| Formula | Symmetry | System | Method | Remark | Phononic thermal conductivity k_ph at 200 K [W/(m·K)] | Phononic thermal conductivity k_ph at 400 K [W/(m·K)] | Phononic thermal conductivity k_ph at 600 K [W/(m·K)] |
|---|---|---|---|---|---|---|---|
| diamond cubic Si | Fd-3m | Ni on Si's site, charge -1, 1 unpaired electron, no free-carrier scattering, 1e20 defects/cm³ | r²SCAN + T-matrix and Boltzmann transport | this method missed its lab check on dopants that give free carriers; leaves out scattering by the defect's spin or reorientation; rough, as its electronic state depends on the k-points; sensitive to a small gap between the defect's levels | 57.1 | 37.8 | 29.2 |
| germanium | - | interstitial P, 1×10²⁰ cm⁻³ of defects in the -1 charge state, neglecting phonon-carrier scattering | HSE06 (partly with r²SCAN force constants) + T-matrix and Boltzmann transport | the same calculation in r2SCAN missed its lab check on dopants that give free carriers; rough, as its electronic state depends on the k-points; rough, as an atom is too loosely held to be harmonic | 54.3 | 30.5 | 21.5 |
| magnesium oxide | - | Sb-on-Mg substitution, 1×10²⁰ cm⁻³ of defects in the -1 charge state, neglecting phonon-carrier scattering | r²SCAN + T-matrix and Boltzmann transport | this method missed its lab check on dopants that give free carriers; the defect's scattering is probably a little low; may not be converged in the phonon mesh | 28.1 | 20.8 | 15.4 |